monoclinic HfO₂ [P2₁/c], point defect Rh_Hf, charge -3, atom: Hf with 7 O at 2.06 to 2.31 Å and 1 Rh at 2.70 Å, 2.7 Å from the defect
functional: HSE06 ΔSCF on r²SCAN geometries
remark: such values missed their lab check, which had only other elements; the frozen core may make Hf's shifts 10 to 20% too large
Hf 4f BE shift vs. pristine crystal: -1.00 eV

amorphous HfO2 on amorphous SiO2, Hf atom (bonded to 6 O at 1.92 to 2.28 Å; 2.9 Å from the defect's centre; 0.4 Å into the amorphous HfO2 from the interface) at interstitial H (charge +1; 2.1 Å into the amorphous SiO2 from the interface) in a stack
functional: PBEsol ΔSCF on HSE06 geometries
remark: atoms' shifts narrowly missed their lab check; one small model of the interface; the frozen core made Hf's shifts 21% too large in test molecules
Hf 4f BE shift vs. the same atom without the defect: 0.64 eV
Hf 4f binding-energy shift excluding final-state screening, vs. the same atom with no defect: 0.65 eV
core-hole screening contribution to the Hf 4f shift with respect to the same atom in the absence of the defect: -0.01 eV